DFT results

When magnesium tin nitride in I4̄2d is calculated with r2SCAN + spin-orbit coupling, the undoped thermopower S at 900 K with relaxation time inversely proportional to the DOS is -773 μV K⁻¹.
When vacancy-ordered double perovskite potassium hexachlorotitanate(IV) in Fm3̄m is calculated with r2SCAN+rVV10 (remark: has imaginary modes), the frequency of the most unstable phonon mode is -25 cm-1, the ω_max is 402 cm-1 and the highest longitudinal-optic mode frequency at the Brillouin zone centre is 399 cm-1.
When CuBSe₂ in C2/m is calculated with r2SCAN + spin-orbit coupling (remark: The undoped crystal's own electrons and holes change the coefficient by 10 μV/K or more up to 10²¹ per cm³ at 300 K, up to 10²¹ at 600 K and up to 10²¹ at 900 K, and the second set's often at heavier doping and lower temperature too. Those values hang on the overlap, and on giving electrons and holes the same relaxation time. r2SCAN can close a real gap), the σ3/τ (undoped, 300 K) is 35 ×10¹⁸ per Ω m s, the σ3/τ (undoped, 600 K) is 37 ×10¹⁸ per Ω m s and the σ3/τ (undoped, 900 K) is 40 ×10¹⁸ per Ω m s.
We ran r²SCAN on CaZnP (calcium zinc phosphide) in C2/m and found that its fixed-lattice dE_CBM/dT at 300 K is -0.32 meV/K, its zero-point renormalization of the conduction band minimum at fixed lattice parameters is -55 meV and its CBM renormalization at 300 K without thermal expansion is -120 meV.
We ran r2SCAN + spin-orbit coupling on mobile electrons in Ca₃MgO₄ (calcium magnesium oxide) in Pmmm and found that its absolute Seebeck coefficient S(T = 600 K) at doping level N = 1e+18 cm⁻³ is -580 μV K⁻¹, its absolute Seebeck coefficient S(T = 600 K) at doping level N = 1e+19 cm⁻³ is -384 μV K⁻¹, its absolute Seebeck coefficient S(T = 600 K) at doping level N = 1e+20 cm⁻³ is -205 μV K⁻¹ and its absolute Seebeck coefficient S(T = 600 K) at doping level N = 1e+21 cm⁻³ is -82 μV K⁻¹.
When mobile electrons in AgAlTeS in I2₁2₁2₁ is calculated with HSE06 + spin-orbit coupling, the absolute Seebeck coefficient S(T = 900 K) at doping level N = 1e+18 cm⁻³ is -450 μV K⁻¹, the absolute Seebeck coefficient S(T = 900 K) at doping level N = 1e+19 cm⁻³ is -257 μV K⁻¹ and the absolute Seebeck coefficient S(T = 900 K) at doping level N = 1e+20 cm⁻³ is -100 μV K⁻¹.
We ran r2SCAN+U on Mg₁₄ZnNiO₁₆ (magnesium zinc nickel oxide) in Pmmm and found that its square root of the per-axis mean-square displacement (MSD) of Mg at 0 K is 0.047 Å, its square root of the per-axis mean-square displacement (MSD) of Zn at 0 K is 0.039 Å, its square root of the per-axis mean-square displacement (MSD) of Ni at 0 K is 0.037 Å and its square root of the per-axis mean-square displacement (MSD) of O at 0 K is 0.051 Å.
When CaMg₂Au intermetallic in Cmcm is calculated with r²SCAN, the mean on-site force constant Φii of Ca is 54 N/m, the mean on-site force constant Φii of Mg is 58 N/m and the mean on-site force constant Φii of Au is 68 N/m.